First-principles data

When YHfNi₂Al₄ [Amm2] is calculated with HSE06 hybrid DFT (remark: doubtful: it includes the strain energy of another functional's geometry), the formation energy is -0.67 eV per atom. We ran HSE06 hybrid DFT on the (10-11) surface of Sn3As2S6 [P-3] (8.8 Å film) and found that its mean distance to the nearest neighbour is 2.365 Å, its distance between the film's outermost nuclei is 7.054 Å and its shortest distance between two atoms is 2.235 Å. We ran r2SCAN meta-GGA on In₆P₅As [Pm] and found that its lattice constant a is 7.276 Å, its lattice constant b is 4.201 Å and its lattice constant c is 10.28 Å. We ran PBEsol+DMFT on CoPt₂Cu [P4/mmm] and found that its largest lasting moment of a d shell in the paramagnet is 1.493 μB, its largest instantaneous moment of a d shell is 1.865 μB and its mass enhancement of the quasiparticles is 2.715. We ran vdW-DF-cx on the (001) surface plane of Pd₃AuSn [C2/c] (6.9 Å thick film) and found that its density of states within about 0.2 eV of the Fermi level is 0.483 states/eV per atom. We ran r²SCAN+rVV10 on Co substituting for S (site 3 of 3) in TiS3 [P21/m] (1 in 24) and found that its lattice constant a is 4.967 Å, its lattice constant b is 3.389 Å, its lattice constant c is 8.866 Å, its mean distance from the doped site to its 4 nearest neighbours is 2.619 Å and its change in volume per atom is -0.387 %. We ran DFT-LDA on CaScSn₆ [P4/mmm] and found that its density of states within about 0.4 eV of the Fermi level is 0.467 states/eV per atom. We ran DFT (PBEsol) on the (11-20) surface of Ti2V2C3N [R-3m] (7.4 Å film) and found that its work function is 3.94 eV. When Ga₂SiSe [I-42d] is calculated with r2SCAN meta-GGA, the volume is 23.1 Å³ per atom. When Mg₂Sc₂Co [I4/mmm] is calculated with HSE06 hybrid DFT, the net magnetic moment is 0.22 μB per atom. We ran HISS on the (010) surface plane of Ca₂Cu₂Sn [C2/c] (11.2 Å thick film) and found that its work function is 3.21 eV. When Cu₄ZnCdAl₂Te₈ [Amm2] is calculated with PET-OMat-S (machine-learned potential), the shear modulus (Hill average) is 14.74 GPa, the Young's modulus (Hill average) is 40.10 GPa, the highest zone-centre vibration of the computed cell is 311.0 cm⁻¹, the energy of mixing from Cu2ZnAlTe4 and Cu2CdAlTe4 in the I-42m structure is 2.288 meV/atom, the Poisson's ratio (Hill average) is 0.360 and the longitudinal speed of sound in a polycrystal is 3.503 km/s.